First-principles data

Within DFT (r2SCAN), Mg₃NbPd₄ [P4/mmm] is found to have a Nb 4d PDOS per atom integrated over occupied states of 4.2, an occupied Nb 4d band center relative to the Fermi level of -2.19 eV, a Pd 4d PDOS per atom integrated over occupied states of 9.5 and an occupied Pd 4d band center relative to the Fermi level of -3.45 eV.

La₂Au₄Ga₃Ge [P4̄m2] was studied in DFT (r2SCAN), where its La 5d PDOS per atom integrated over occupied states equals 2.1, its occupied La 5d band center relative to the Fermi level equals -2.52 eV, its La 4f PDOS per atom integrated over occupied states equals 0.2, its occupied La 4f band center relative to the Fermi level equals -1.92 eV, its Au 5d PDOS per atom integrated over occupied states equals 9.5 and its occupied Au 5d band center relative to the Fermi level equals -5.21 eV.

Within r2SCAN+U+rVV10, Rb3Mn2PdCl9 [P-3m1] is found to have a Rb 4p PDOS per atom integrated over occupied states of 6.0, an occupied Rb 4p band centre relative to the VBM of -9.29 eV, a Mn 3d PDOS per atom integrated over occupied states of 5.2, an occupied Mn 3d band centre relative to the VBM of -2.91 eV, a Pd 4d PDOS per atom integrated over occupied states of 8.7 and an occupied Pd 4d band centre relative to the VBM of -1.88 eV.

Ba₅Zn₂Sn [I4/mcm] was studied in DFT (r2SCAN), where its Ba 5p PDOS per atom integrated over occupied states equals 6.0, its occupied Ba 5p band center relative to the Fermi level equals -14.46 eV, its Zn 3d PDOS per atom integrated over occupied states equals 10, its occupied Zn 3d band center relative to the Fermi level equals -7.12 eV, its Sn 5s PDOS per atom integrated over occupied states equals 1.8 and its occupied Sn 5s band center relative to the Fermi level equals -6.54 eV.

La₆Pt₁₃Al₄ [Im3̄m] was studied in DFT (r2SCAN), where its La 5d PDOS per atom integrated over occupied states equals 2.1, its occupied La 5d band center relative to the Fermi level equals -3.42 eV, its La 4f PDOS per atom integrated over occupied states equals 0.2, its occupied La 4f band center relative to the Fermi level equals -3.06 eV, its Pt 5d PDOS per atom integrated over occupied states equals 8.9 and its occupied Pt 5d band center relative to the Fermi level equals -3.75 eV.

Within DFT (r2SCAN), Ba₃InCl₃F₆ [P6₃/m] is found to have a Cl 3p PDOS per atom integrated over occupied states of 5.8, an occupied Cl 3p band centre relative to the VBM of -0.58 eV, a F 2p PDOS per atom integrated over occupied states of 5.7 and an occupied F 2p band centre relative to the VBM of -2.88 eV.

Within r2SCAN+rVV10, Ag2ZnSnTe3S [Cm] is found to have a Sn 5p PDOS per atom integrated over occupied states of 2.1, a Te 5s PDOS per atom integrated over occupied states of 1.8, an occupied Te 5s band center relative to the Fermi level of -11.60 eV, a Te 5p PDOS per atom integrated over occupied states of 4.6, an occupied Te 5p band center relative to the Fermi level of -2.93 eV and a S 3p PDOS per atom integrated over occupied states of 4.9.

Within r2SCAN+rVV10, C₁₁H₉F₃N₄O₂ [P1̄] is found to have a C 2p PDOS per atom integrated over occupied states of 2.6, an occupied C 2p band centre relative to the VBM of -5.54 eV, a H 1s PDOS per atom integrated over occupied states of 0.6, an occupied H 1s band centre relative to the VBM of -6.30 eV, an O 2p PDOS per atom integrated over occupied states of 4.4 and an occupied O 2p band centre relative to the VBM of -4.11 eV.

ZnInAl [Pm] was studied in DFT (r2SCAN), where its Zn 3d PDOS per atom integrated over occupied states equals 9.9, its occupied Zn 3d band center relative to the Fermi level equals -7.98 eV, its In 5s PDOS per atom integrated over occupied states equals 1.3, its occupied In 5s band center relative to the Fermi level equals -4.94 eV, its In 5p PDOS per atom integrated over occupied states equals 2.0 and its occupied In 5p band center relative to the Fermi level equals -3.44 eV.

Within DFT (r2SCAN), Ru₅Al₄Sn [P4/mmm] is found to have a Ru 4d PDOS per atom integrated over occupied states of 7.6, an occupied Ru 4d band center relative to the Fermi level of -2.12 eV, an Al 3p PDOS per atom integrated over occupied states of 2.0, an occupied Al 3p band center relative to the Fermi level of -3.68 eV, a Sn 5s PDOS per atom integrated over occupied states of 1.1 and an occupied Sn 5s band center relative to the Fermi level of -9.00 eV.

Sc₂Rh₁₂P₇ [P6̄] was studied in DFT (r2SCAN), where its Sc 3d PDOS per atom integrated over occupied states equals 1.8, its occupied Sc 3d band center relative to the Fermi level equals -2.79 eV, its Rh 4d PDOS per atom integrated over occupied states equals 8.2, its occupied Rh 4d band center relative to the Fermi level equals -3.35 eV, its P 3p PDOS per atom integrated over occupied states equals 3.4 and its occupied P 3p band center relative to the Fermi level equals -5.63 eV.

ZrFeIr [Imma] was studied in DFT (r2SCAN), where its Zr 4d PDOS per atom integrated over occupied states equals 3.1, its occupied Zr 4d band center relative to the Fermi level equals -2.59 eV, its Fe 3d PDOS per atom integrated over occupied states equals 6.6, its occupied Fe 3d band center relative to the Fermi level equals -3.00 eV, its Ir 5d PDOS per atom integrated over occupied states equals 8.0 and its occupied Ir 5d band center relative to the Fermi level equals -3.49 eV.